* Lu₂ScAlO₆ in C2/m, -1.5% strain applied along the [010] axis: r2SCAN meta-GGA effective mass of electrons 0.64 m₀